First-principles data

[DFT-r2SCAN] CuAl2 [I4/mcm], free-standing 1.12 nm thick (101) film, 18 atomic layers, both faces Al-terminated and cut 0.34 Å above the next Cu layer, with 4.3 O atoms/nm² adsorbed in an ordered layer on the top face: DOS(EF) normalised by the number of atoms in the conductor = 0.335 states/(eV atom)
[LDA on PBEsol geometries] ruthenium metal [P63/mmc], randomly distributed Zr_Ru substitutional defects, 3.1 per 100 lattice sites: electronic density of states at the Fermi energy, N(EF) = 0.80 states/(eV atom)
[DFT-r2SCAN] Ru2Al3 [I4/mmm], isolated [100] wire in vacuum, 0.63 nm in diameter,, 7 atoms per repeat, as Al4Ru3 (remark: magnetic here, unlike the bulk, perhaps spuriously; its moments gain little, and may vanish with more k-points): electronic density of states at the Fermi energy, N(EF) = 0.620 states/(eV atom)
[RPBE on rescaled r2SCAN geometries] ruthenium monosilicide [Pm-3m], isolated [111] wire in vacuum, 0.87 nm in diameter,, 24 atoms per repeat, as Ru12Si12: electronic density of states at the Fermi energy, N(EF) = 0.740 states/(eV atom)
[PBEsol + non-self-consistent spin-orbit coupling on rescaled r2SCAN geometries] molybdenum phosphide [P-6m2], free-standing (11-20) nanofilm (thickness 1.13 nm), 7 atomic layers, with 5.6 F atoms/nm² adsorbed in an ordered layer on the top face (remark: functionals differ widely on its moments): DOS(EF) normalised by the number of atoms in the conductor = 0.676 states/(eV atom)
[RPBE on rescaled r2SCAN geometries] Mo3Al [Pm-3n], isolated [110] wire in vacuum, 0.81 nm in diameter,, 24 atoms per repeat, as Al6Mo18 (remark: functionals differ widely on its moments; its moments gain little, and may vanish with more k-points): electronic density of states at the Fermi energy, N(EF) = 1.06 states/(eV atom)
[DFT-PBEsol] aluminum [Fm-3m], randomly distributed Ta_Al substitutional defects, 5.8 per 100 lattice sites: electronic density of states at the Fermi energy, N(EF) = 0.41 states/(eV atom)
[DFT-r2SCAN] palladium monosilicide [Pnma], isolated [010] wire in vacuum, 0.57 nm in diameter,, 6 atoms per repeat, as Pd3Si3: Fermi-level density of states D(EF) after broadening (EF lying in the energy gap) = 0.325 states/(eV atom)
[r2SCAN on PBEsol geometries] Sc2Al [P63/mmc], random distribution of aluminum vacancies, 5.9 per 100 lattice sites, or 18% of the Al sites (remark: many defects may have changed form on relaxing): electronic density of states at the Fermi energy, N(EF) = 1.1 states/(eV atom)
[DFT-r2SCAN] AuAl2 [Fm-3m], free-standing 1.7 nm thick (110) film, 8 atomic layers: electronic density of states at the Fermi energy, N(EF) = 0.337 states/(eV atom)
[r2SCAN on PBEsol geometries] molybdenum [Im-3m], randomly distributed Sn_Mo substitutional defects, 6.0 per 100 lattice sites: electronic density of states at the Fermi energy, N(EF) = 0.53 states/(eV atom)
[DFT-r2SCAN] NbAs [I41md], free-standing 0.68 nm thick (112) film, 6 atomic layers, unlike faces with the top one Nb-terminated, with 3.2 H atoms/nm² adsorbed in an ordered layer on the top face (remark: magnetic here, unlike the bulk, perhaps spuriously; functionals differ widely on its moments): density of states at the Fermi level (per atom of the conductor, broadened, with the Fermi level inside its gap) = 0.0726 states/(eV atom)